Computed values

Crystal & System & Method & Remark & Average length of the bonds undergoing the stretching vibration [Å] \\
\hline
low-cristobalite SiO$_2$(101) (single-silanol coverage: 4.9 nm⁻²) & band of the Si-O stretch of OH bonded to Hf and Si (mixed with the motion of the slab's own bonds; one mode per cell) at the reacting site after the step B-O-H* + HfCl4 → B-O-HfCl3* + HCl (earlier: BCl3 binds at O-H and loses Cl as HCl, then H2O replaces the grafted group's Cl with OH, releasing HCl (twice)), cell area 1.6 nm² & GGA-PBEsol & the product may have lower forms & 1.663 \\